When Zr5P2Se4 (R-3m) is calculated with r2SCAN+rVV10, the nearest neighbours (Zr–P) is 2.56 Å and the nearest neighbours (Zr–Se) is 2.69 Å. When MgZrNiPt (F-43m) is calculated with r²SCAN, the nearest neighbours (Mg–Ni) is 2.76 Å, the nearest neighbours (Mg–Pt) is 2.76 Å and the nearest neighbours (Zr–Ni) is 2.76 Å. When CeNi2Sn2 (P4/nmm) is calculated with r²SCAN, the nearest neighbours (Ni–Sn) is 2.50 Å and the nearest neighbours (Ce–Ni) is 3.27 Å. When Ac2TcO5 (I4/m) is calculated with r²SCAN, the nearest neighbours (Tc–O) is 1.92 Å and the nearest neighbours (Ac–O) is 2.49 Å. We ran r2SCAN+rVV10 on AgPbSn2Br8 (P2/m) and found that its nearest neighbours (Ag–Br) is 2.73 Å, its nearest neighbours (Sn–Br) is 2.83 Å and its nearest neighbours (Pb–Br) is 2.97 Å. When YPdAl4 (Cmcm) is calculated with r²SCAN, the nearest neighbours (Pd–Al) is 2.42 Å, the nearest neighbours (Al–Al) is 2.66 Å and the nearest neighbours (Y–Al) is 2.94 Å. When ScRhPdSn (F-43m) is calculated with r²SCAN, the nearest neighbours (Rh–Sn) is 2.80 Å and the nearest neighbours (Sc–Pd) is 2.80 Å. We ran r²SCAN on TiRhIr4 (Cmmm) and found that its nearest neighbours (Ir–Ir) is 2.68 Å, its nearest neighbours (Rh–Ir) is 2.70 Å and its nearest neighbours (Ti–Ir) is 2.70 Å. We ran r²SCAN on CeCdSn2 (P4/mmm) and found that its nearest neighbours (Cd–Sn) is 3.28 Å and its nearest neighbours (Ce–Sn) is 3.28 Å. We ran r2SCAN+rVV10 on C11H7Br2N5O6 (P-1) and found that its nearest neighbours (H–N) is 1.01 Å, its nearest neighbours (H–O) is 1.03 Å, its nearest neighbours (C–H) is 1.08 Å, its nearest neighbours (C–O) is 1.22 Å, its nearest neighbours (O–N) is 1.22 Å and its nearest neighbours (C–N) is 1.30 Å. We ran r²SCAN on RbK2BN2 (I4/mmm) and found that its nearest neighbours (B–N) is 1.35 Å, its nearest neighbours (K–N) is 2.76 Å and its nearest neighbours (Rb–B) is 3.25 Å. When C19H14Au2Cl2NP (P-1) is calculated with r2SCAN+rVV10, the nearest neighbours (Au–Cl) is 2.27 Å. We ran r²SCAN on ZrNb3O6 (R-3) and found that its nearest neighbours (Zr–O) is 2.02 Å and its nearest neighbours (Nb–O) is 2.04 Å. We ran r²SCAN on Rh3Zn2Sn (P4/mmm) and found that its nearest neighbours (Rh–Zn) is 2.59 Å and its nearest neighbours (Rh–Sn) is 2.69 Å. When NaMg4Pd5 (P4/mmm) is calculated with r²SCAN, the nearest neighbours (Mg–Pd) is 2.66 Å and the nearest neighbours (Na–Pd) is 3.02 Å. We ran r²SCAN on BaAg2In2 (C2/c) and found that its nearest neighbours (Ag–In) is 2.79 Å and its nearest neighbours (Ba–Ag) is 3.39 Å. We ran r²SCAN on TiCr3Pd12 (P4/mmm) and found that its nearest neighbours (Cr–Pd) is 2.73 Å, its nearest neighbours (Pd–Pd) is 2.73 Å and its nearest neighbours (Ti–Pd) is 2.73 Å. When ZnRu2(NH3)6Br7 (P21/m) is calculated with r2SCAN+rVV10, the nearest neighbours (N–H) is 1.02 Å, the nearest neighbours (Ru–N) is 2.09 Å, the nearest neighbours (Zn–Br) is 2.39 Å and the nearest neighbours (Ru–Br) is 2.54 Å. When CaCrF5 (P212121) is calculated with r2SCAN+U, the nearest neighbours (Cr–F) is 1.86 Å and the nearest neighbours (Ca–F) is 2.17 Å. We ran r2SCAN+rVV10 on K3CePa2Te6 (C2/m) and found that its nearest neighbours (Pa–Te) is 3.15 Å, its nearest neighbours (Ce–Te) is 3.21 Å and its nearest neighbours (K–Te) is 3.45 Å. We ran r²SCAN on ordered Cs0.625Rb0.375F (R-3m) and found that its nearest neighbours (Rb–F) is 2.87 Å and its nearest neighbours (Cs–F) is 2.94 Å. We ran r²SCAN on NaPO3 (sodium metaphosphate) (P-1) and found that its nearest neighbours (P–O) is 1.48 Å and its nearest neighbours (Na–O) is 2.26 Å. We ran r²SCAN on Cu2ZrTe2S (C2/m) and found that its nearest neighbours (Cu–S) is 2.31 Å, its nearest neighbours (Zr–S) is 2.40 Å and its nearest neighbours (Cu–Te) is 2.56 Å. We ran r²SCAN on Ba10Al3Ge7 (P63/mcm) and found that its nearest neighbours (Al–Ge) is 2.50 Å, its nearest neighbours (Ba–Ge) is 3.40 Å and its nearest neighbours (Ba–Al) is 3.59 Å. When Rb3K4AgCl8 (C2/m) is calculated with r2SCAN+rVV10, the nearest neighbours (Ag–Cl) is 2.86 Å, the nearest neighbours (K–Cl) is 3.06 Å and the nearest neighbours (Rb–Cl) is 3.18 Å. We ran r²SCAN on BiOF (bismuth oxyfluoride) (P21/c) and found that its nearest neighbours (Bi–O) is 2.18 Å and its nearest neighbours (Bi–F) is 2.46 Å. We ran r²SCAN on W5NiIr4 (P4/mmm) and found that its nearest neighbours (W–Ni) is 2.65 Å, its nearest neighbours (Ir–Ir) is 2.75 Å and its nearest neighbours (W–W) is 2.75 Å. When Pd2PtAgB (P4/mmm) is calculated with r²SCAN, the nearest neighbours (Pt–B) is 2.06 Å, the nearest neighbours (Pd–B) is 2.10 Å and the nearest neighbours (Pd–Ag) is 2.94 Å. We ran r2SCAN+rVV10 on C8H24Cl6N2Re (Fm-3m) and found that its nearest neighbours (H–C) is 1.09 Å, its nearest neighbours (N–C) is 1.49 Å and its nearest neighbours (Re–Cl) is 2.37 Å. When Zr6Nb2O17 (C2) is calculated with r²SCAN, the nearest neighbours (Nb–O) is 1.88 Å and the nearest neighbours (Zr–O) is 2.01 Å. We ran r2SCAN+rVV10 on PbC12N4H10Cl2 (P-1) and found that its nearest neighbours (C–H) is 1.08 Å, its nearest neighbours (C–N) is 1.29 Å, its nearest neighbours (C–C) is 1.38 Å, its nearest neighbours (H–Cl) is 2.57 Å and its nearest neighbours (Pb–N) is 2.66 Å. We ran r2SCAN+rVV10 on PtO2N2 (R-3m) and found that its nearest neighbours (N–N) is 1.09 Å and its nearest neighbours (Pt–O) is 2.03 Å.